At the r²SCAN+rVV10 level, an As substitutional on S (next to 2 Mo and 1 W) in ordered W0.25Mo0.75SSe (space group No. 44) (12.5% As-doped) shows a lattice constant a of 3.254 Å, a lattice constant b of 25.51 Å, a lattice constant c of 5.630 Å, a mean distance from the doped site to its 3 nearest neighbours of 2.535 Å and a change in volume per atom of -0.071 %.

At the r²SCAN+D3(BJ) level, TiPt3Te8 (space group No. 164) shows a lattice constant a of 3.995 Å and a lattice constant c of 22.30 Å.

According to HSE06 hybrid DFT, Si substituting for As in Cs2Al2As2O9 (space group P-1) (1 in 4) has a lattice constant a of 5.116 Å, a lattice constant b of 7.301 Å, a lattice constant c of 8.243 Å, a mean distance from the doped site to its 4 nearest neighbours of 1.624 Å and a change in volume per atom of -0.304 %.

According to r2SCAN meta-GGA, a Si substitutional on As (site 3 of 3) in In6AlPAs6 (space group No. 44) (1 out of 12) has a lattice constant a of 4.251 Å, a lattice constant b of 29.92 Å, a lattice constant c of 5.971 Å, a mean distance from the doped site to its 4 nearest neighbours of 2.565 Å and a change in volume per atom of -0.208 %.

According to r2SCAN meta-GGA, a Pb substitutional on Sb in BaLaPd2Sb2 (space group No. 164) (1 out of 8) has a lattice constant a of 4.647 Å, a lattice constant c of 8.962 Å, a mean distance from the doped site to its 3 nearest neighbours of 2.741 Å and a change in volume per atom of 0.084 %.

According to HSE06 hybrid DFT, NaAgF2 (space group No. 12) has a lattice constant a of 5.835 Å, a lattice constant b of 3.369 Å, a lattice constant c of 6.822 Å, a density of 4.359 g/cm³, a mean distance to the nearest neighbour of 2.111 Å and a β of the conventional cell of 106.4 °.

According to r2SCAN meta-GGA, a Sn substitutional on Ge (12-fold site) in Ta8Ge5 (space group No. 166) (1 out of 10) has a lattice constant a of 5.620 Å, a lattice constant c of 26.07 Å, a mean distance from the doped site to its 12 nearest neighbours of 2.823 Å and a change in volume per atom of 1.804 %.

At the HSE06 hybrid DFT level, a W substitutional on Mo (site 1 of 2) in alpha-NiMoO4 (space group No. 12) (12.5% W-doped) shows a lattice constant a of 9.602 Å, a lattice constant b of 8.783 Å, a lattice constant c of 7.642 Å, a mean distance from the doped site to its 4 nearest neighbours of 1.818 Å and a change in volume per atom of 0.102 %.

At the r²SCAN+D3(BJ) level, a La substitutional on Ta (site 1 of 2) in monoclinic TaTe2 (space group No. 12) (1 out of 9) shows a lattice constant a of 15.02 Å, a lattice constant b of 3.807 Å, a lattice constant c of 9.378 Å, a mean distance from the doped site to its 6 nearest neighbours of 3.039 Å and a change in volume per atom of 5.951 %.

At the r2SCAN meta-GGA level, K substituting for Ba in Ba2CuN2 (space group I4/mmm) (1 in 10) shows a lattice constant a of 4.038 Å, a lattice constant c of 13.04 Å, a mean distance from the doped site to its 5 nearest neighbours of 2.985 Å and a change in volume per atom of -0.430 %.

At the r2SCAN meta-GGA level, a Zr substitutional on Ca (site 1 of 3) in ordered Sr0.25Ca0.75Mg (space group No. 123) (16.7% Zr-doped) shows a lattice constant a of 5.565 Å, a lattice constant c of 8.082 Å, a mean distance from the doped site to its 8 nearest neighbours of 3.110 Å and a change in volume per atom of -4.391 %.

At the r2SCAN meta-GGA level, Ca2Ag (space group I4/mcm) shows a lattice constant a of 7.480 Å, a lattice constant c of 6.663 Å, a density of 3.350 g/cm³, a mean distance to the nearest neighbour of 3.222 Å and a shortest distance between two atoms of 3.222 Å.

According to r2SCAN meta-GGA, a Ga substitutional on Si (site 1 of 3) in GeSi6 (space group No. 141) (1.67% Ga-doped) has a lattice constant a of 3.873 Å, a lattice constant c of 38.32 Å, a mean distance from the doped site to its 4 nearest neighbours of 2.387 Å and a change in volume per atom of 0.191 %.

At the r2SCAN meta-GGA level, a Sb substitutional on Ru in Ba3ZrRu2O9 (space group No. 194) (1 out of 4) shows a lattice constant a of 5.828 Å, a lattice constant c of 14.44 Å, a mean distance from the doped site to its 6 nearest neighbours of 1.993 Å and a change in volume per atom of 2.060 %.

At the r2SCAN meta-GGA level, a Ru substitutional on Ta (site 1 of 3) in HfZr2Ta3N6 (space group No. 156) (1 out of 12) shows a lattice constant a of 3.061 Å, a lattice constant c of 16.56 Å and a change in volume per atom of 0.352 %.

At the r2SCAN meta-GGA level, a Cu substitutional on Ag in Fr2AgF6 (space group No. 225) (1 out of 4) shows a lattice constant a of 9.235 Å, a mean distance from the doped site to its 6 nearest neighbours of 1.864 Å and a change in volume per atom of -0.098 %.